Simulation summary

1. orthorhombic NiGe (space group Pnma), (100) surface, 5.3 Å film: GGA-PBEsol DOS near EF (about ±0.2 eV) 0.634 states/eV per atom
2. SnHfS2Se2 (space group P2/m, monoclinic): rev-vdW-DF2 DOS near EF (about ±0.2 eV) 0.208 states/eV per atom
3. PbGeCSi (space group R3m, rhombohedral): GGA-PBEsol DOS near EF (about ±0.2 eV) 0.098 states/eV per atom
4. (1 0 0)-oriented ordered Al0.75In0.25 surface (space group I4/mmm, tetragonal), thickness t = 8.4 Å: r²SCAN DOS near EF (about ±0.2 eV) 0.442 states/eV per atom
5. (1 1 0)-oriented CsCl-type CuPd surface, thickness t = 8.5 Å: r²SCAN (remark: doubtful) DOS near EF (about ±0.2 eV) 0.629 states/eV per atom
6. (1 1 0)-oriented Rh2WTi surface (space group P4/mmm, tetragonal), thickness t = 5.9 Å: GGA-PBEsol DOS near EF (about ±0.2 eV) 0.960 states/eV per atom
7. Co3Fe, slab cut parallel to the (001) plane, approximately 8 Å thick, {111} in cubic notation: LDA DOS near EF (about ±0.2 eV) 1.165 states/eV per atom, spin polarization near the Fermi level -54.40 %, largest local spin magnetic moment μ_spin 2.507 μB
8. PdPtSbI (space group P3m1), (11-20) surface, 8.5 Å film: GGA-PBEsol DOS near EF (about ±0.2 eV) 0.443 states/eV per atom
9. (1 1 1)-oriented L12 AuCu3 surface (space group Pm-3m, cubic), thickness t = 4.3 Å: r²SCAN (remark: doubtful: the k-mesh, or the interpolation on it, may be too coarse) DOS near EF (about ±0.2 eV) 0.299 states/eV per atom
10. chromium phosphide (space group P6_3/mmc, hexagonal): LDA DOS near EF (about ±0.2 eV) 0.591 states/eV per atom, average electron speed at the Fermi level 3.622 10⁵ m/s
11. (1 1 0)-oriented CrMo2 surface (space group I4/mmm, tetragonal), thickness t = 10.9 Å: GGA-PBEsol (remark: doubtful) DOS near EF (about ±0.2 eV) 0.857 states/eV per atom
12. (1 1 0)-oriented HfTiCN surface (space group P4/mmm, tetragonal), thickness t = 4.5 Å: GGA-PBE DOS near EF (about ±0.2 eV) 0.324 states/eV per atom
13. tetrapalladium sulfide (space group P-42_1c, tetragonal): LDA DOS near EF (about ±0.2 eV) 0.503 states/eV per atom
14. moncheite (platinum ditelluride): revPBE DOS near EF (about ±0.2 eV) 0.424 states/eV per atom
15. (1 1 0)-oriented ordered W0.6Mo0.4 surface (space group C2/m, monoclinic), thickness t = 8.4 Å: GGA-PBEsol DOS near EF (about ±0.2 eV) 0.745 states/eV per atom
16. CdZr3, slab cut parallel to the (111) plane, thickness: approx. 8 Å: GGA-PBEsol DOS near EF (about ±0.2 eV) 1.512 states/eV per atom
17. ordered Ga0.5Al0.5P0.5Sb0.5 (space group R3m, rhombohedral): GGA-PBEsol (remark: doubtful) DOS near EF (about ±0.2 eV) 0.034 states/eV per atom
18. HfSTe (space group P3m1, trigonal), 2D sheet, 4-layer-thick film: PBE+D3(BJ) DOS near EF (about ±0.2 eV) 0.222 states/eV per atom
19. AlAu2Mn (space group Fm-3m, cubic): GGA-PBEsol DOS near EF (about ±0.2 eV) 0.390 states/eV per atom, average electron speed at the Fermi level 8.012 10⁵ m/s, spin polarization near the Fermi level -24.19 %, largest local spin magnetic moment μ_spin 3.605 μB
20. MnP-type palladium monosilicide (space group Pnma, orthorhombic): r²SCAN DOS near EF (about ±0.2 eV) 0.231 states/eV per atom
21. (0 0 1)-oriented α-tungsten disilicide surface, thickness t = 15.6 Å: GGA-PBEsol DOS near EF (about ±0.2 eV) 0.381 states/eV per atom
22. C54 TiGe2 (space group Fddd): r²SCAN DOS near EF (about ±0.2 eV) 0.335 states/eV per atom
23. MgSnN2 (space group P-6m2), (11-20) surface, 5.6 Å film: LDA (remark: doubtful) DOS near EF (about ±0.2 eV) 0.118 states/eV per atom
24. (0 1 0)-oriented platinum digermanide surface (space group Pnnm, orthorhombic), thickness t = 9.4 Å: GGA-PBE DOS near EF (about ±0.2 eV) 0.566 states/eV per atom
25. (1 0 0)-oriented epsilon-dititanium nitride surface (space group P4_2/mnm, tetragonal), thickness t = 9.9 Å: GGA-PBE DOS near EF (about ±0.2 eV) 1.064 states/eV per atom
26. (1 0 0)-oriented orthorhombic osmium diboride surface (space group Pmmn, orthorhombic), thickness t = 8.6 Å: GGA-PBEsol DOS near EF (about ±0.2 eV) 0.231 states/eV per atom
27. rock-salt ZrC (space group Fm-3m), (001) surface, 7.1 Å film: LDA DOS near EF (about ±0.2 eV) 0.190 states/eV per atom
28. (0 1 0)-oriented NiPtGe2 surface (space group P2_1/m, monoclinic), thickness t = 7.2 Å: GGA-PBEsol DOS near EF (about ±0.2 eV) 0.500 states/eV per atom
29. (0 1 0)-oriented WHfO4 surface (space group Pmmm, orthorhombic), thickness t = 17.1 Å: r²SCAN DOS near EF (about ±0.2 eV) 0.607 states/eV per atom
30. Al2CuMg, slab cut parallel to the (001) plane, roughly 14 Å in thickness, outermost Al sites occupied by Ti: GGA-PBEsol DOS near EF (about ±0.2 eV) 0.576 states/eV per atom, spin polarization near the Fermi level 43.87 %, largest local spin magnetic moment μ_spin 0.967 μB
31. LiZn, (111) film, about 14 Å thick, with Cu for the outermost Li: r²SCAN (remark: doubtful) DOS near EF (about ±0.2 eV) 0.315 states/eV per atom
32. (1 0 0)-oriented Fe2SrO3 surface (space group Cmmm, orthorhombic), thickness t = 5.8 Å: GGA-PBEsol DOS near EF (about ±0.2 eV) 0.600 states/eV per atom, spin polarization near the Fermi level -91.95 %, largest local spin magnetic moment μ_spin 3.020 μB